With RPBE, we obtain for N at the Σ7(321)[-111] symmetric tilt GB in bcc Mo (with 1.08 solute atoms per square nanometre) (remark: the same calculation in r2SCAN missed its lab check) a minimum segregation energy over all sites, relative to the most stable bulk Mo site (negative if bound) of -1.60 eV.